Computed values

- Co₂Pt₅Cu (I4/mmm): r2SCAN meta-GGA modulus of rigidity 88 GPa, Young's modulus E 234 GPa
- GaZr₄N₄ (P4mm): r2SCAN meta-GGA modulus of rigidity 93 GPa, Young's modulus E 240 GPa
- ScRhGe (P6̄2m): r2SCAN meta-GGA modulus of rigidity 79 GPa, Young's modulus E 202 GPa
- Sc₃Hf₆Co₈ (I4/mmm): r2SCAN meta-GGA modulus of rigidity 78 GPa, Young's modulus E 190 GPa
- Rh5AgSn2 (C2/m): r2SCAN meta-GGA modulus of rigidity 68 GPa, Young's modulus E 184 GPa
- Mg₂HfTi₂CN₄ (Immm): r2SCAN meta-GGA modulus of rigidity 163 GPa, Young's modulus E 390 GPa
- LaIr₂InN (Cmcm): r2SCAN meta-GGA modulus of rigidity 34 GPa, Young's modulus E 95 GPa
- KAc₂SbTe₂ (P3̄m1): r2SCAN+rVV10 modulus of rigidity 20 GPa, Young's modulus E 50 GPa
- MgHfGe₃O₉ (P1̄): r2SCAN meta-GGA modulus of rigidity 101 GPa, Young's modulus E 262 GPa
- SnGe₇ (P4̄3m): r2SCAN+rVV10 modulus of rigidity 48 GPa, Young's modulus E 116 GPa
- Ca2NiSi3 (Pmmn): DFT (PBEsol) modulus of rigidity 49 GPa, Young's modulus E 121 GPa
- Ti₂ZnN (Cmcm): r2SCAN meta-GGA modulus of rigidity 111 GPa, Young's modulus E 273 GPa
- RuPdZnIn (F4̄3m): r2SCAN+rVV10 modulus of rigidity 71.1 GPa, Young's modulus E 188 GPa
- (CH₄)₂(S₆) (P3̄): r2SCAN+rVV10 modulus of rigidity 4 GPa, Young's modulus E 10 GPa
- Pt₃Si (P4/nmm): DFT (PBEsol) modulus of rigidity 70 GPa, Young's modulus E 193 GPa
- Li7Nb9O18 (P63/mmc): r2SCAN meta-GGA modulus of rigidity 89 GPa, Young's modulus E 222 GPa
- Co5Ga (C2/m): r2SCAN meta-GGA modulus of rigidity 77 GPa, Young's modulus E 203 GPa
- Sc₆Ge₅Se₁₈ (P3̄m1): r2SCAN+rVV10 modulus of rigidity 12 GPa, Young's modulus E 32 GPa
- BaTm₆₃ (Fm3̄m): DFT (PBEsol) modulus of rigidity 29 GPa, Young's modulus E 72 GPa
- chopinite Mg₃(PO₄)₂ (P2₁/c): r2SCAN meta-GGA modulus of rigidity 60 GPa, Young's modulus E 149 GPa
- SnF₄ (I4/mmm): r2SCAN+rVV10 modulus of rigidity 45 GPa, Young's modulus E 109 GPa
- Ti₈O₁₃ (R3̄): r2SCAN+U modulus of rigidity 67 GPa, Young's modulus E 176 GPa
- Cs₂ZnGeSe₄ (C2): r2SCAN meta-GGA modulus of rigidity 7 GPa, Young's modulus E 18 GPa
- CsTaTe₃ (P6₃/mmc): r2SCAN+rVV10 modulus of rigidity 12 GPa, Young's modulus E 30 GPa